We ran rev-vdW-DF2 on a parallel bilayer of ZrSe2 sliding from AbC AbC to AbC BcA stacking (stacking written from the bottom layer up, anion sites capitalized) (remark: not checked against measurements; sensitive to the choice of valence shells) and found that its interlayer binding energy (in AbC AbC stacking) is 20.78 meV/Å², its sliding barrier (out of AbC AbC stacking) is 41.58 meV per unit cell, its sliding barrier per area (out of AbC AbC stacking) is 3.381 meV/Å², its sliding barrier (out of AbC BcA stacking) is 1.81 meV per unit cell and its peak interlayer shear stress (out of AbC AbC stacking) is 575 MPa. We ran r²SCAN-D4//PBE0-D3(BJ) on the gas-phase reaction GeCl3(NMe2) → GeCl3 + NMe2 (remark: not checked against measurements) and found that its DH_298 (bond dissociation enthalpy) is 268.7 kJ mol⁻¹. When the Al interstitial (Alᵢ) in rock-salt magnesium oxide is calculated with DFT-HSE06, the r_min(Al–O), charge state q = +3 is 1.72 Å, the r_min(Al–O), charge state q = +2 is 1.75 Å and the r_min(Al–O), charge state q = +1 is 1.80 Å. When an ordered monolayer of the carboxylic acid C3H6O2 (R-COOH → RCOO* + H*, R = ethyl, H* on a surface anion) on bare anatase TiO2(101) is calculated with optB88-vdW on rev-vdW-DF2 geometries (remark: not checked against measurements; a small difference, which magnifies errors; at one density or more, protons moved, so the layer isn't quite the equation's product), the grafting energy per additional molecule between grafting densities of 3.45 and 5.17 nm⁻² (negative = favourable) is -1.3 eV. When a surface Ga atom (bonded to 3 N, and to O of the adsorbate; level with the adsorbate-free surface's top heavy atom) beside reacted acetic acid (split into C2H3O2 (on Ga) and H (on N)) on clean GaN(101̄0) surface (coverage 1.01 × 10¹⁴ cm⁻²) is calculated with PBEsol ΔSCF on r²SCAN+rVV10 geometries (remark: its lab check passed, but had no case like this; its calibration, in a metal, may not carry over; other products may be lower), the Ga 2p3/2 BE (vs. E_vac of the adsorbate-free surface, one-point calibration to experiment) is 1121.77 eV. When CHC* on Pt(111) (1.29 nm² of surface per periodic cell) is calculated with rev-vdW-DF2, the φ (coverage 0.8 nm⁻²) is 5.60 eV and the q_Bader per adsorbate (average, 0.8 nm⁻²) is -0.24 e. When an O atom (in a molecule with no bond to the surface; bonded to C and Si; accepting an H bond from O; one of 4 alike) of intact adsorbed Si(OEt)4 on α-cristobalite SiO₂(101) with 4.9 Q³ silanols/nm² (coverage 0.61 × 10¹⁴ cm⁻²) is calculated with r²SCAN on r²SCAN+rVV10 geometries, the net Bader charge of the oxygen atom in the ground state is -1.38 e, the QTAIM charge of O in the presence of the core hole, including the hole's charge is -0.77 e, the adsorbate Bader electron gain in the core-hole state (overstates charge transfer) is 0.05 and the spread of the O 1s initial-state shifts across like atoms (highest minus lowest) is 0.20 eV. When star-C4 adsorbed on Al/Ni-terminated NiAl(110) (star-C4: three bare carbon atoms around a fourth) is calculated with rev-vdW-DF2 (remark: this method missed its lab check), the E_f (vs. CH₄(g), H₂(g)) is 9.37 eV. We ran scalar-relativistic r²SCAN on a single gas-phase pair of neutral P and Cs atoms (lowest-lying state found, unrestricted orbitals) and found that its ⟨S²⟩ value at R = 1.2 Å is 0.00, its ⟨S²⟩ value at R = 1.3 Å is 0.00, its ⟨S²⟩ value at R = 1.4 Å is 0.00, its ⟨S²⟩ value at R = 1.5 Å is 0.00, its ⟨S²⟩ value at R = 1.6 Å is 0.00 and its ⟨S²⟩ value at R = 1.8 Å is 0.00. We ran DFT-r2SCAN on an O atom (bonded to 1 In, 1 Ga and 1 Zn; 1.63 Å from the defect) at interstitial H (charge -1; as a hydroxyl; nearest metals Ga at 2.4 Å, Ga at 2.5 Å, Zn at 2.6 Å, Zn at 2.7 Å and In at 2.8 Å) in amorphous multicomponent oxide with In, Ga and Zn cations in a mole ratio of 1:3:2 (remark: not checked against measurements; a learned potential made the glass; metals trap two of the electrons, and in HSE06 such forms are almost never as stable as charge +1; without the cell's charged background, about 0.2 eV higher per unit of positive charge; with the core hole its sign may differ) and found that its initial-state chemical shift of the O 1s binding energy from its mean in the defect-free film is -0.40 eV and its initial-state O 1s core-level shift (CLS) from the same atom's binding energy in the pristine structure is 0.41 eV. We ran B3LYP-D4/C-PCM with no outer waters on aqueous [VOF4(H2O)]⁻ (distorted octahedral, singlet) and found that its d(V–F) is 1.823 Å, its r(V-oxo) is 1.573 Å and its d(V–OH2) is 2.501 Å. We ran DFT-r2SCAN on W on Mo's site in MoSi2 (space group I4/mmm) (rich limits set by the pure elements or spontaneous vacancies, ignoring other compounds) (remark: not checked against measurements; may not be converged with the cell's size) and found that its E_sol(W), Mo-rich, μ_W = E_bulk(W) is 0.47 eV and its E_sol(W), Si-rich, μ_W = E_bulk(W) is -0.95 eV.